With PBEsol + Boltzmann transport with a constant relaxation time, we obtain for NbIrSi in Pnma (r2SCAN structure, axes b < a < c) (remark: the same calculation in r2SCAN missed its lab check on Hall coefficients for a constant mean free path; a component's sign depends on the scattering that is assumed) an ordinary low-field Hall coefficient RH for B ∥ a at 295 K (negative for electrons) of -3.97 ×10⁻¹⁰ m³/C, an ordinary RH at 295 K (H ∥ b, low-field limit, negative if electron-like) of 1.05 ×10⁻¹⁰ m³/C, a low-field ordinary RH (295 K, H ∥ c) of -17.8 ×10⁻¹⁰ m³/C and a directional mean of the ordinary Hall coefficient for ωcτ ≪ 1 at 295 K (RH < 0 for electrons) of -6.91 ×10⁻¹⁰ m³/C.
Calculations on HCl_ads → Cl_ads + H_ads on the Si termination of C49-TiSi₂(021) (unit cell with a < c < b) with r2SCAN+rVV10//rev-vdW-DF2 (remark: not checked against measurements) yield a reaction energy at infinite separation of the adsorbed species of -1.87 eV.